Computed values

Q: What does transition-state theory on ωB97M-V//r2SCAN+rVV10 give for the reaction RuO2(OH)(μ-O)* + H2 → RuHO2(μ-O)* + H2O on methylated amorphous SiO2 (a model of SiOCH), with 2.8 Si-CH3 and 1.4 OH per nm², carrying the product of C-H* + RuO4 → C-(RuO4·H)* (1.45 nm² surface unit cell, gas-phase pressure of 10 Pa) (remark: not checked against measurements; one patch of a glass that a learned potential made; the slab may have a lower form; with estimated vibrations)?
A: The log10 of the site-normalized net reaction rate in s⁻¹ at 150 °C, with competing channels neglected is -15.3, the log10 of the site-normalized net reaction rate in s⁻¹ at 250 °C, with competing channels neglected is -11.8, the log10 of the site-normalized net reaction rate in s⁻¹ at 350 °C, with competing channels neglected is -9.5 and the log10 of the site-normalized net reaction rate in s⁻¹ at 450 °C, with competing channels neglected is -7.8.

Task: estimate the optB88-vdW//rev-vdW-DF2 result for adsorbed NH₃ on Ru(0001) with preadsorbed CH₂CHCHCH₂ at 2.0 per nm² (slab cell with a surface area of 1.02 nm²) (remark: the same calculation in rev-vdW-DF2 missed its lab check on clean surfaces).
Answer: binding energy to the surface (negative if bound) -0.80 eV and ΔE_ads relative to the clean surface (positive = weaker adsorption) 0.37 eV